At the r²SCAN level, Mg2CdSe3 (Cmc21) shows a net magnetic moment of 0.00 μB/atom.
According to r2SCAN+rVV10, PbO (Cmcm) has a net magnetic moment of 0.00 μB/atom.
At the r²SCAN level, Sr3Co2O4Cl2 (I4/mmm) shows a net magnetic moment of 0.00 μB/atom.
At the HSE06+D3 level, CuAl2AsSe2 (I-4m2) shows a net magnetic moment of 0.00 μB/atom.